Computed values

PBEsol gives a Co substitutional on Ru in skutterudite BaRu₄Sb₁₂ (1 in 8) a substitution energy of -0.16 eV.
SevenNet-l3i5 (machine-learned potential) predicts that a Li substitutional on Sn in Cd₃SnSe₄ [I4̄2m, #121] (1 in 4) has a substitution energy of -1.83 eV.